{"formula": "SrCrF6 (11-20)", "sg": "R-3m", "case": "film 3.6 angstroms in thickness", "xc": "PBEsol+SOC", "electron affinity [eV]": 6.7}
{"formula": "MgCdZnSe2S", "sg": "C2", "xc": "WC", "computed band gap [eV]": 1.4}
{"formula": "U3ReO12", "sg": "Im-3m", "xc": "PBEsol", "remark": "doubtful", "density of states within about 0.4 eV of the Fermi level [states/eV per atom]": 0.897, "spin polarisation near the Fermi level [%]": 13.65}
{"formula": "LaCoGe3", "sg": "I4mm", "xc": "r2SCAN", "energy of formation [eV/atom]": -0.6}